Simulation summary

* orthorhombic-I HfO2 [Pbca], (211) surface: DFT-r2SCAN surface energy γ 1.37 J m-2
* Ga2Fe3 [R-3m]: DFT-r2SCAN largest atom-resolved magnetic moment 2.42 μ_B, magnetization 1.11 T, abs((N_↑ − N_↓)/(N_↑ + N_↓)) at E_F 35 %, ferromagnetic stabilization energy relative to the lowest competing magnetic order 13 meV per magnetic atom
* ZnNi5Co6 [P4/mmm], double counting: fixed, kelvin: 600: PBEsol+DMFT at 600 K with a fixed double counting magnetic-ion share of the DMFT DOS at the gap edge where that share is smaller (0 if gapless or if a wide band sets the gap) 0.00 %
* MgCO3·5H2O [P-1]: DFT-HSE06 calculated smallest direct gap 6.67 eV
* LiBi2VO6 [Cc]: r2SCAN+rVV10 elastic shear modulus 25 GPa, modulus of elasticity 64 GPa
* Ru2HfSe6 [P6_3/mcm]: r2SCAN+rVV10 net magnetic moment μ 0.00 μB/atom
* GdIn2O4 [P31m]: DFT-r2SCAN ΔE_f -2.37 eV per atom
* Cu3O2F2 [P21/c]: r2SCAN+U+rVV10 ΔE_f -1.19 eV per atom
* ferric phosphate [I-4], reaction: cathode_Li: the RPA on a reaction (on r2SCAN's orbitals, with some energies from r2SCAN+U) (remark: from its rivals) average potential for lithium uptake down to 1.5 V in the random phase approximation 2.81 V
* FeYGeH [P4/nmm]: DFT-PBEsol compression modulus 109 GPa
* Sn2AlSe5F [C2/m]: r2SCAN+rVV10 net magnetic moment μ 0.00 μB/atom
* Co6AlGe [P4/mmm], (112) surface: DFT-r2SCAN surface energy γ 1.96 J m-2
* V8Sr16O31 [P1]: r2SCAN+U density 5.12 g/cc
* Ag2KF6 [P4/m]: DFT-r2SCAN ΔE_f -1.71 eV per atom
* LuCo4Ge2 [P42/mnm], (201) surface: DFT-r2SCAN surface energy γ 1.77 J m-2
* Ir2SrO5 [P4bm]: DFT-r2SCAN largest atom-resolved magnetic moment 0.62 μ_B, magnetization 0.18 T, abs((N_↑ − N_↓)/(N_↑ + N_↓)) at E_F 34 %, ferromagnetic stabilization energy relative to the lowest competing magnetic order -9 meV per magnetic atom